We ran DFT-r2SCAN on an O atom (bonded to 3 Ga; 3.00 Å from the defect) at an O vacancy holding one H (charge -1; as H on metal; the missing O was bonded to 1 In and 2 Ga; nearest metals Ga at 1.8 Å, In at 2.1 Å, Ga at 2.1 Å, Ga at 3.4 Å and Ga at 3.6 Å) in amorphous indium gallium oxide with an atomic In:Ga ratio of 1:5 (remark: not checked against measurements; a learned potential made the glass; metals trap two of the electrons, and in HSE06 such forms are almost never as stable as charge +1; without the cell's charged background, about 0.2 eV higher per unit of positive charge; with the core hole its sign may differ) and found that its initial-state chemical shift of the O 1s binding energy from its mean in the defect-free film is -0.68 eV and its O 1s binding energy shift in the initial-state approximation, relative to the same atom without the defect is -0.23 eV.
When the second intermediate in the aqueous cleavage of the Si-Ge bond of Si(GeH3)(OH)2-GeH3 (a cluster model of SiGe) by OH⁻ (4 further explicit waters, etchant at 1 mol/L, associative path; at this point: with the bond broken and a new group on the center) is calculated with ωB97M-V/SMD//B3LYP-D4, the IAO partial charge of the central Si is 1.54 e and the IAO partial charge of the leaving germanium atom is -0.37 e.
When the reaction Y-O + H2 → Y-H + H-O of one molecule with one Y-O bond in amorphous Y2O3 (at one 2.49 Å bond picked as typical, with the attacked Y bonded to 5 O, and the leaving O to 4 Y at angles of 102°, 114° and 115° to the bond, in the product) is calculated with r2SCAN+rVV10 (remark: a learned potential made the glass; other bonds change too; the molecule falls apart with no barrier), the attacked-Y Bader charge is 2.15 e, the partial charge (Bader) on the leaving O is -1.40 e, the net Bader charge on the reacting molecule's attacking H is -0.69 e and the net Bader charge on the transferring H is 0.59 e.
We ran HSE06 at r2SCAN's lattice on P on Te's site in zinc-blende CdTe in F-43m (charge -1, Td symmetry, local vibrational mode: the only one, 3-fold degenerate) and found that its harmonic vibrational frequency (64-site supercell, single k-point) is 306 1/cm.
When SiH3CH3 adsorbed on the F-precovered (16.9 nm⁻²), Si-terminated (112) surface of tetragonal WSi2 (surface cell area 1.24 nm²) is calculated with r2SCAN+rVV10//rev-vdW-DF2 (remark: the same calculation in rev-vdW-DF2 missed its lab check on clean surfaces; the surface itself rearranges; the layer rearranges into a lower form than its reference; the layer has a lower arrangement that the search missed; may include a further rebuilding of the surface), the E_ads (negative if bound) is -0.34 eV and the change in adsorption energy relative to the clean surface (positive = weaker binding) is -0.02 eV.
When interstitial N at the coincidence interface of B20 CoSi(001) with two sheets of graphene (1 solute atom/0.77 nm², supercell matching 4:15 surface cells, rotation θ = 15°, ε(graphene) = 0.8%, -3%) is calculated with r2SCAN+rVV10 (remark: not checked against measurements; an idealized interface, with no sites tried inside the graphene; r2SCAN probably overstates its magnetism; may not be fully relaxed; the host has moments that may be an artifact; the interface was relaxed in a higher electronic state), the segregation energy of the most favorable segregation site, with respect to an interstitial site in bulk CoSi (negative for binding) is -3.04 eV.
When substitutional Au on the Sc site (Au_Sc) in cubic Sc2O3 (at the 24d position, 6 × O at ⟨d⟩ = 2.12 Å) is calculated with DFT-HSE06, the shortest Au–O bond length, q = +2 is 1.99 Å, the magnitude of the Au displacement from its lattice site for defect charge +2 is 0.05 Å, the shortest Au–O bond length, q = +1 is 1.98 Å, the magnitude of the Au displacement from its lattice site for defect charge +1 is 0.08 Å, the shortest Au–O bond length, q = 0 is 1.96 Å and the magnitude of the Au displacement from its lattice site for defect charge 0 is 0.21 Å.
We ran HSE06//r2SCAN+rVV10 on the reaction H2S(g) → S(surface) + H2(g) on S/Si(100), coverage 0.8 S nm⁻², adsorbed on the clean p(2×2) buckled-dimer reconstruction (1.18 nm² surface cell) (remark: r2SCAN+rVV10 missed its lab check on metals) and found that its average reaction energy from zero to this coverage is -1.50 eV.